First-principles data

α-Bi<sub>2</sub>SeO<sub>5</sub>
functional: r2SCAN+D3(BJ)
direction-averaged hole mass m<sub>h</sub> (harmonic mean): 2.019 m_e

β-CuCNS (No. 160), +1.6% strain along the [11-20] axis, no transverse cell relaxation
functional: GLLB-SC
direction-averaged hole mass m<sub>h</sub> (harmonic mean): 0.735 m_e

BaBiTe<sub>2</sub>F (No. 12)
functional: r2SCAN+D3(BJ)
direction-averaged hole mass m<sub>h</sub> (harmonic mean): 1.287 m_e

Y<sub>6</sub>WO<sub>12</sub> (No. 148), uniaxially strained by +2% along [0001]
functional: r2SCAN
remark: doubtful
direction-averaged hole mass m<sub>h</sub> (harmonic mean): 2.214 m_e

Cd2Ge3O8 (C2/m)
functional: PBEsol
remark: doubtful
direction-averaged hole mass m<sub>h</sub> (harmonic mean): 1.848 m_e

C4H2N4S4 (C2/c), at 3 GPa
functional: rVV10
remark: doubtful
direction-averaged hole mass m<sub>h</sub> (harmonic mean): 3.092 m_e

ZnTe (No. 181), -3% biaxial (10-10) strain at constant perpendicular cell length
functional: TASK
direction-averaged hole mass m<sub>h</sub> (harmonic mean): 0.269 m_e
experiment: unstrained ZnTe (zincblende, F-43m): hole mass 0.65 m_e

CdSnZn<sub>2</sub>Te<sub>4</sub> (No. 39)
functional: PBEsol
remark: doubtful: the gap is so narrow that the bands may be inverted
direction-averaged hole mass m<sub>h</sub> (harmonic mean): 0.450 m_e

C<sub>8</sub>H<sub>6</sub>Br<sub>2</sub>N<sub>2</sub> (No. 29)
functional: LDA
direction-averaged hole mass m<sub>h</sub> (harmonic mean): 1.669 m_e

Ca2HgO3 (P-3m1)
functional: r2SCAN
remark: doubtful
direction-averaged hole mass m<sub>h</sub> (harmonic mean): 0.816 m_e

C<sub>20</sub>H<sub>16</sub> (No. 2), external pressure of 3 GPa
functional: HLE16
remark: doubtful
direction-averaged hole mass m<sub>h</sub> (harmonic mean): 3.182 m_e

MgAg2ZrSe4 (I-4)
functional: AM05
direction-averaged hole mass m<sub>h</sub> (harmonic mean): 1.055 m_e